DFT results

DFT-PBE predicts that a neutral niobium-on-aluminum antisite defect (NbAl) (site 2 of 5) in Ti$_2$NbAl$_5$ (space group Pmm2, no. 25) (under -3% of biaxial strain in the (100) plane ({100} on the underlying tetragonal axes), 32-atom cell, from the pure elements) has a formation energy E$_f$ of 0.89 eV.

DFT-HSE06 gives arsenic incorporated on the oxygen sublattice (AsO) (site 3 of 8) in SiO$_2$ (space group P1, no. 1) (1 in 16) a calculated electronic gap between occupied and empty levels of 2.621 eV, a total magnetization of the cell of 1 μB and a largest local spin magnetic moment μ$_{spin}$ of 0.419 μB.

DFT-r2SCAN gives a neutral iron vacancy defect (VFe) in FeCoNi (space group P3m1, no. 156) (27-atom cell, from the pure elements) (remark: doubtful: it includes the strain energy of another functional's geometry) a formation energy E$_f$ of 1.45 eV.

AM05 predicts that a neutral interstitial lithium atom (Li$_{\mathrm{i}}$) in perovskite KMgF$_3$ (40-atom cell) (remark: doubtful) has a total magnetization of the cell of 0.244 μB and a largest local spin magnetic moment μ$_{spin}$ of 0.008 μB.

DFT (LDA) predicts that C40 NbSi$_2$(0001) surface (11.0 Å film) has a work function Φ of 4.32 eV. Experiment gives NbSi2 (P6222) a work function of 4.2 eV.

DFT-PBE gives Bi$_3$SbSeTe$_5$ (space group Cm, no. 8) an E$_{form}$ of -0.22 eV per atom.

PBE+D3 predicts that Sn substituting for Al (4-fold site) in Al2CS (space group P3m1) (1 in 18) has a largest local spin magnetic moment μ$_{spin}$ of 0.189 μB.

DFT (LDA) gives the (010) surface of Mg2Cu (space group Fddd) (6.7 Å film) (remark: doubtful: it includes the strain energy of another functional's geometry) a surface formation energy of 1.11 J m⁻².

HSE06@PBE gives the (10-10) surface of wurtzite GeC (space group P63mc) (8.4 Å film, hydrogen-capped) a calculated minimum vertical band gap of 3.599 eV.

DFT-PBE gives RuCuAl$_4$(100) surface (space group I422, no. 97) (6.0 Å film) a surface formation energy of 1.61 J m⁻².

DFT-PBE gives PtSeTe (space group P3m1, no. 156) a N(E) within ~0.4 eV of E$_F$ of 0.320 states/eV per atom.

DFT-PBE gives ScAlO$_3$(11$\bar{2}$0) surface (space group R3m, no. 160) (11.2 Å film) an ionization potential (IP) of 6.37 eV.

DFT-PBEsol predicts that HfW$_2$TiO$_8$ (space group Cmmm, no. 65) has an E$_{form}$ of -2.61 eV per atom.

HSE06@PBE predicts that a neutral sulfur vacancy defect (VS) (site 3 of 4) in 8H-ZnS (space group P6$_3$mc, no. 186) (48-atom cell) has a calculated largest gap near E$_F$ of 2.920 eV and a calculated electronic gap between occupied and empty levels of 2.920 eV. In experiments on undoped ZnS (8H, P63mc), the band gap is 3.83 eV.

DFT-PBEsol predicts that AuCu3-type YSn$_3$(111) surface (5.4 Å film) has a work function Φ of 4.03 eV.

DFT-PBE predicts that WReCo2P2 (space group Pmn21) has an a of 3.789 Å, a b lattice parameter of 5.717 Å, a c-axis lattice parameter of 6.711 Å, a theoretical density of 12.56 g/cm^3, an average nearest-neighbour interatomic distance of 2.234 Å and a shortest interatomic contact of 2.164 Å.